[EAM (force field)] CoNiCu (Imm2): wavenumber of the lowest-lying optical phonon at the Brillouin zone centre (negative if imaginary) = 161.5 cm^-1